With GGA-PBEsol, we obtain for ZrPtSi2 (Pmn21, No. 31) a volume of 15 Å³ per atom.